{"compound": "single Cr adatom at a densely packed step edge of Pt(100)", "method": "RPBE", "remark": "the same calculation in r2SCAN+rVV10 missed its lab check on barriers", "Ea for hopping along the step foot [eV]": 0.609, "E_hop for descent over the step (from the upper edge) [eV]": 0.939, "step-down diffusion barrier via atomic exchange, relative to the upper-edge site [eV]": 0.484}